| Crystal | Space group | System | Theory | Lattice thermal conductivity (k_L) [W/(m·K)] | κ_L (isotopically pure) [W/(m·K)] | Polycrystalline lattice thermal conductivity (100 nm grain size) [W/(m·K)] | Lattice thermal diffusivity [mm²/s] | Isochoric heat capacity per unit volume [MJ/(m³ K)] | Heat-capacity-weighted anharmonic linewidth-to-frequency ratio in percent |
|---|---|---|---|---|---|---|---|---|---|
| triclinic Dy2Cu(SO4)2(TeO3)2 | P-1, #2 | T = 600 K | r²SCAN | 1.3 | 1.3 | 1.2 | 0.48 | 2.77 | 5.8 |